When the reaction N-H* + Ru(EtCp)2 → N-Ru(EtCp)* + EtCpH (Ru(EtCp)2 = bis(ethylcyclopentadienyl)ruthenium) on amorphous Si3N4 surface with 4.3 NH2 nm⁻² and 4.3 NH nm⁻² (1.16 nm² cell) is calculated with rev-vdW-DF2//r2SCAN+rVV10 (remark: r2SCAN+rVV10 missed its lab check on barriers; a higher saddle may lie on the way; a lower path may exist; crowded by its periodic images; its edge-sharing tetrahedra may be unusually reactive; one patch of a glass that a learned potential made; the slab has a lower form), the activation barrier (from the adsorbed state) is 2.42 eV.
When adsorbed NO on Ir(111) with preadsorbed O at 9.7 atoms/nm² (1.03 nm² cell) is calculated with rev-vdW-DF2 (remark: this method missed its lab check on clean surfaces; the layer rearranges into a higher form than its reference, and a lower one may exist; the search may have missed a lower arrangement of the layer), the adsorption energy (negative if bound) is -1.47 eV and the change in adsorption energy from the clean surface (positive if weaker) is 0.77 eV.